Simulation summary

When an H atom (neighbours Zn at 1.68 Å (which has 3 O), Zn at 1.68 Å (3 O); nearest O at 2.83 and 2.91 Å) at an O vacancy holding one H (charge 0; as H on metal; the missing O was bonded to 4 Zn; nearest metals Zn at 2.0 Å, Zn at 2.0 Å, Zn at 2.1 Å, Zn at 2.3 Å and Zn at 3.5 Å) in gallium zinc oxide (amorphous, 1 Ga per 5 Zn) is calculated with HSE06 on r2SCAN geometries (remark: not checked against measurements; a learned potential made the glass; it may ionize in a larger cell; this form is never the stable one in HSE06), the isotropic hyperfine constant A_iso of ¹H is 58.6 MHz, the principal ¹H hyperfine coupling constant of least magnitude is 54.2 MHz, the ¹H A-tensor principal value (middle by absolute value) is 54.8 MHz and the principal hyperfine parameter A_ii of ¹H (largest in magnitude) is 66.7 MHz. We ran DFT-LDA on monoclinic (P21/c) Hf0.5Zr0.5O2 with Al on 6.25% of the cation sites and Ta on 6.25% of the cation sites (clamped to the polar phase's (001) plane at 0% biaxial strain, in its own lowest orientation, one quasi-random Hf14Zr14Al2Ta2O64 cell) (remark: not checked against measurements) and found that its shortest edge length of the pseudo-cubic unit cell is 4.958 Å, its intermediate edge length of the pseudocubic cell is 5.193 Å and its longest pseudocubic lattice parameter is 5.196 Å. When V_O in a-In-Ga-Zn-O (In:Ga:Zn = 1:3:2) (168-atom supercell, sample 1) is calculated with HSE06 (relaxed in HSE06) + transition-state theory with r2SCAN prefactors (remark: a learned potential made the glass; not checked against measurements; corrected for the glass's own relaxation), the common logarithm of the defect's diffusion coefficient in cm² s⁻¹, charge state +2, 100 °C is -23.0, the common logarithm of the defect's diffusion coefficient in cm² s⁻¹, charge state +2, 200 °C is -18.4, the common logarithm of the defect's diffusion coefficient in cm² s⁻¹, charge state +2, 300 °C is -15.5 and the common logarithm of the defect's diffusion coefficient in cm² s⁻¹, charge state +2, 400 °C is -13.4. When an N atom (bonded to 2 C and Hf, and to Hf of the surface; one of 2 alike) of intact adsorbed Hf(NMe2)4 on amorphous HfO2 with 6.7 F per nm² (coverage 0.84 per nm²) is calculated with HSE06 ΔSCF on r2SCAN+rVV10 geometries (remark: its lab check passed, but had no case like this; one small patch, and a learned potential made the glass; the surface is metastable, as it has a lower form), the N 1s BE (vs. E_vac of the adsorbate-free surface, one-point calibration to experiment) is 404.21 eV. We ran DFT (r2SCAN) on oxygen interstitial near the heterointerface of an amorphous HfO₂ film on amorphous InGaZnO₄ (5.9 Å into the amorphous InGaZnO4 from interface 2, bonded to 1 In + 1 O + 1 Zn at charge 0, bonded to 1 Ga + 1 In + 1 Zn at charge -2, Fermi level at the VBM of amorphous InGaZnO4, against O2 molecules) (remark: one site in one model; not checked against measurements) and found that its E_f (q = 0) is 0.81 eV. When one Zr atom on free-standing monolayer 1H-WS2 with two neighbouring empty S columns is calculated with rev-vdW-DF2 on r2SCAN+rVV10 geometries (remark: the same calculation in r2SCAN+rVV10 missed its lab check), the relative energy of the permeation transition state (reference: isolated atom) is -3.18 eV and the E_TS for penetration vs. adatom on the pristine sheet is -0.68 eV. We ran r2SCAN+rVV10 on a shorted capacitor of wurtzite Al0.67Sc0.33N (0001) between Ti-ended TiN(111) electrodes (8 cation planes thick, ordered alloy with zigzag chains of the rarer cation, rock-salt TiN strained to fit the film, single domain, with 1/3 F added for each outermost cation at its top interface, polarized away from the top interface, at the interface that the polarization points away from) (remark: not checked against measurements; the electrode is strained by up to 5.6%; an interface reacted; the film reconstructed here) and found that its maximum N–cation rumpling at the film's termination (positive for N outward) is 1.24 Å. We ran DFT (r2SCAN) on vacancy-mediated Be diffusion on the Zn sublattice in zincite (zinc oxide) (path: the lowest for long-range travel, charge -2) (remark: a rival form or path lies close; not checked against measurements) and found that its ΔP_min, lowest principal value of the transition-state elastic dipole tensor less the orientational average of the ground-state one (P > 0 for expansion) is 5.6 eV, its intermediate principal component of the activation elastic dipole, saddle point minus orientation-averaged ground state (positive if it expands the crystal) is 6.8 eV and its max. principal value of the migration dipole tensor, transition state minus orientational average of the ground state (> 0 for expansion) is 8.8 eV. When the band of the Si-H stretch of SiH bonded to three Si (2 modes per cell) at the reacting site after the step Br* + H* → HBr(g) (at two bonded surface atoms (Ge-Br and Ge-H)) on otherwise hydrogen-terminated Si(110) surface (slab model with a cell area of 1.3 nm²) is calculated with rev-vdW-DF2 (remark: the product may have lower forms), the intensity-weighted ⟨ν̃_harm⟩ is 2064 cm-1. When the reaction Ru(CH2CHCH2)2(cod)* → Ru(CH2CHCH2)(cod)* + CH2CHCH2* on Ru(0001) precovered with 10.1 H per nm² (1.59 nm² cell, cod: 1,5-cyclooctadiene) is calculated with harmonic transition-state theory on optB88-vdW//rev-vdW-DF2 (remark: the same calculation in rev-vdW-DF2 missed its lab check on clean surfaces' barriers; the search may have missed a lower arrangement of the layer; may be too fast, as any rise to the separated fragments isn't counted), the lg(k_fwd/s⁻¹) at 200 °C is 6.5, the lg(k_fwd/s⁻¹) at 300 °C is 7.6 and the lg(k_fwd/s⁻¹) at 400 °C is 8.4. We ran DFT (PBEsol) on the band of the in-plane vibration of H bonded to three Mo (the lower in wavenumber of 2 such; one mode per cell) at the reacting site after the step C5H5* → C5H4* + H* (earlier: Cp is adsorbed alone) on clean (110) surface of molybdenum (slab model with a cell area of 1.1 nm²) (remark: such values missed their lab check in r2SCAN+rVV10; the product may have lower forms) and found that its ω_harm is 818 cm-1. When a Cr-for-Ti substitution (Cr_Ti) in anatase titanium dioxide (charge -1, spin 3/2, about D2d symmetry, nucleus: Ti with 6 O at 1.90 to 2.01 Å, 3.01 Å from the atom with the most spin, mean of 4 alike) is calculated with r2SCAN on HSE06 geometries (remark: not checked against measurements), the quadrupole coupling constant eQV_zz/h for titanium-47 is -6.55 MHz.